Simulation summary

We ran r²SCAN on a neutral missing Zn atom (VZn) in tetragonal ZnRu4Hf5 in P4/mmm (40-site supercell) and found that its mean density of states in a window of roughly ±0.4 eV centred on EF is 0.304 states/eV per atom.
We ran r²SCAN on In substituting for Mo in TaMoN in P4/nmm (1 in 8) and found that its energy of substitution is 2.5 eV.
When a neutral Ge antisite on the Ti site (GeTi) (site 3 of 3) in monoclinic Ti3GeO8 in P2 (vs. pure elements, 24 atoms/cell) is calculated with HSE, the formation enthalpy is 4.9 eV.
We ran GGA-PBEsol on a (100) film of BaRh2GeP (about 8 Å thick, with Co for the outermost Rh) and found that its mean density of states in a window of roughly ±0.2 eV centred on EF is 0.409 states/eV per atom.
We ran r²SCAN on a neutral Zr vacancy (site 2 of 3) in YZr5N6 in C2/m (36-atom cell) and found that its average outward displacement of the defect's nearest neighbors is 0.133 Å and its largest host-atom relaxation distance is 0.149 Å.
When a C-for-N substitution (CN) in antiperovskite InTi3N (sublattice concentration 1/8) is calculated with r²SCAN, the a is 4.187 Å, the mean dopant–neighbour distance over the 6 closest atoms is 2.107 Å and the volume change per atom is 0.441 %.
When InSe in Cm is calculated with vdW-DF2, the V/N is 34 Å3/atom.
When a Sb-for-Te substitution (SbTe) (site 1 of 5) in monoclinic ZnCd2Mg2Te5 in Cm (sublattice concentration 1/15) is calculated with DFT-LDA (remark: doubtful: it includes the strain energy of another functional's geometry), the energy of substitution is 2.1 eV.